First-principles data

AlGaP2 (Pmn21) was studied in MACE-MPA-0 (machine-learned potential), where its cell volume per atom equals 21.8 Å^3/atom.
Measurements on FeAl (B2, Pm-3m) find a formation enthalpy of -12.2 kcal/mol. FeAl (Cmcm) was studied in DFT-PBEsol, where its formation energy equals -0.15 eV/atom.
TiPt6Pd (P4/mmm) (-2% biaxial strain in the (001) plane) was studied in hybrid DFT (HSE06), where its wavenumber of the lowest-lying optical phonon at the Brillouin zone centre (negative if imaginary) equals 84.37 cm-1.
Within DFT (r2SCAN), B2AsSb (R3m) is found to have a unit-cell parameter a of 3.558 Å, a c lattice constant of 17.46 Å, a mass density of 5.681 g/cm³ and an average nearest-neighbour interatomic distance of 2.121 Å.
Nb2PtNi (P4/mmm) was studied in DFT-PBEsol, where its c33 equals 389.4 GPa, its c44 equals 140.5 GPa, its Drude plasma energy ħω_p averaged over directions equals 6.460 eV, its intraband plasma frequency ω_p (E ∥ ab) equals 6.447 eV, its intraband plasma frequency ω_p (E ∥ c) equals 6.485 eV and its orientation-averaged ρλ product equals 7.460 10⁻¹⁶ Ω m².
WPt (Pmma) (on the lattice of TaPt) was studied in DFT (r2SCAN), where its calculated E_g equals 0.00 eV.
Within DFT (LDA), Li2LaAlO4 (I-42m) (+1.6% biaxial strain in the (110) plane) is found to have a calculated E_g of 4.72 eV.
Zr3Mg (Pmmm) was studied in DFT (r2SCAN), where its cell volume per atom equals 22.8 Å^3/atom.
Within DFT-PBEsol, Hf2ZrCuN (P4/mmm) (on the lattice of Hf2ZrAgN) is found to have a c-axis resistivity–mean free path product of 13.51 10⁻¹⁶ Ω m².
Mg2Cd2HgS5 (Imm2) was studied in MACE-MPA-0 (machine-learned potential), where its wavenumber of the lowest-lying optical phonon at the Brillouin zone centre (negative if imaginary) equals 30.57 cm-1.
V6IrAu (Pm-3) was studied in DFT-PBEsol, where its cell volume per atom equals 13.5 Å^3/atom.
Within DFT-PBEsol, NiPtAl2 (P4/mmm) (-1.6% uniaxial strain along [001]) is found to have a calculated E_g of 0.00 eV.